Calculated properties

compound, functional, remark, result, lab value
4H-SiC(000-1)/IrO2 interface, r²SCAN with HSE06 band edges, this method failed its lab check, n-type Schottky barrier 1.69 eV; p-type Schottky barrier 1.44 eV, "IrO2 on SiC (4H): Schottky barrier for electrons 1.64 eV (298 K, as-deposited contact, zero-bias apparent barrier, I-V)"
film of PtSi(100) (Pnma) on ZrGe2(010) (Cmcm), r²SCAN+rVV10, -, ideal work of separation 2.99 J/m^2; minimum distance across the interface d_min 2.56 angstrom; work function of PtSi minus that of ZrGe2 1.34 eV, -
largely disordered LaW on amorphous HfSiO4 with 4.5 O/nm² between them, r2SCAN meta-GGA, a learned potential made the glass; this method failed its lab check, effective workfunction Φ_eff 3.614 eV, -
Ni(111)–HfGeO4(001) (scheelite structure) interface, r²SCAN+rVV10 with HSE06 band edges, -, n-type Schottky barrier 2.25 eV, -
Ir(111)–BaWO4(001) (scheelite structure) interface, r²SCAN+rVV10, this method failed a lab check: a work of adhesion's change between two substrates, ideal work of separation 0.75 J/m^2; interfacial work of adhesion (bounded above by 2γ of the metal) 0.75 J/m^2; equilibrium wetting angle θeq 138 deg, -
film of YCuS2(101) (Pnma) on SnO(001) (P4/nmm), r²SCAN+rVV10, -, ideal work of separation 0.48 J/m^2; minimum distance across the interface d_min 2.58 angstrom; interface dipole (ID) 0.58 eV, -
AlAu/a-HfO2 gate stack, r2SCAN meta-GGA, a learned potential made the glass, work function of the metal surface exposed by separating the interface 4.348 eV; rigid work of separation 1.904 J/m^2, -
Au(001)–SnO2(110) (rutile structure) interface, r²SCAN+rVV10, -, separation between the metal and substrate slabs 1.82 angstrom, -
"YSi on Si(001), with segregated Te", r2SCAN meta-GGA, -, interfacial energy γ 0.78 J/m^2, -
Co3In/a-HfSiO4 gate stack, r2SCAN meta-GGA, a learned potential made the glass; this method failed a lab check: effective work function on HfO₂, effective workfunction Φ_eff 4.316 eV, -
AlP(110)/WRh3 interface, r²SCAN with HSE06 band edges, this method failed its lab check, n-type Schottky barrier 0.69 eV; p-type Schottky barrier 1.57 eV, -
NbSe2–1L BiOBr interface, r²SCAN+rVV10, -, unrelaxed W_sep 0.230 J/m^2; sheet-to-surface distance 3.397 angstrom; WF of the contact 5.784 eV; vacuum-level shift ΔE_vac upon sheet adsorption -0.091 eV, -
Cr(110)–RuO2(110) (rutile structure) interface, r²SCAN+rVV10, this method failed its lab check, ideal work of separation 3.79 J/m^2; interfacial work of adhesion (bounded above by 2γ of the metal) 3.79 J/m^2; equilibrium wetting angle θeq 78 deg, -
film of BaPd(010) (Cmcm) on MoSi2(001) (I4/mmm), r²SCAN+rVV10, -, ideal work of separation 1.46 J/m^2; minimum distance across the interface d_min 3.38 angstrom; work function of BaPd minus that of MoSi2 -2.39 eV, -
4H-SiC(0001)/LaZn interface, r2SCAN meta-GGA, -, interfacial energy γ 1.42 J/m^2, -
YScO3(110) (Pnma) contacted by MoO2(100) (P4_2/mnm), r²SCAN+rVV10 with HSE06 band edges, this method failed a lab check: a barrier's change between two metals on one substrate, n-type Schottky barrier 3.22 eV; p-type Schottky barrier 3.08 eV, -